Simulation summary

1. fluorinated α-Al2O3(0001), with 5.1 terminal F and 5.1 bridging F per nm², surface F atom (bonded to 3 Al; 2.3 Å below the surface's top heavy atom; one of 7 alike): r2SCAN+rVV10 d_min(F–Al) 1.87 angstrom, longest F–Al bond 2.09 angstrom